Simulation summary

monoclinic Fe4Pt3Pd2 (space group #12), (001) surface plane, 7.7 Å thick film by HSE12s -> net spin moment 1.7 μB per atom